Computed values

According to PBEsol, zinc-blende aluminum phosphide has a Γ-point frequency of the computational cell's topmost phonon branch of 433.8 cm⁻¹.
At the PBEsol level, CsCl-type ruthenium monosilicide [Pm-3m, No. 221] shows a Γ-point frequency of the computational cell's topmost phonon branch of 326.7 cm⁻¹, a polycrystalline Poisson's ratio ν (Hill average) of 0.311, a polycrystalline P-wave velocity of 7.088 km/s, an aggregate shear-wave velocity V_S of 3.708 km/s and a Debye temperature from elastic constants of 534.6 K.